According to PBEsol, K2PbO3 [Cmcm] has a ρ of 4.963 g/cm^3, a nearest-neighbor distance averaged over all atoms of 2.253 Å, a unit cell dimension a of 10.46 Å, a b of 7.129 Å, a unit-cell edge length c of 5.987 Å and a mean K-site bond distance (CN = 5) of 2.796 Å.

According to rev-vdW-DF2, PbSi₇C₄Ge₄ [P3m1] has a ρ of 4.868 g/cm^3, a nearest-neighbor distance averaged over all atoms of 2.191 Å, a unit cell dimension a of 3.073 Å, a unit-cell edge length c of 30.96 Å and a mean Pb-site bond distance (CN = 10) of 3.147 Å.